First-principles data

monoclinic Co2Ni3Pd [C2/m]
functional: PBEsol
bulk modulus: 225 GPa

orthorhombic Cu3La2PtY2 [Pmm2]
functional: r²SCAN
bulk modulus: 67 GPa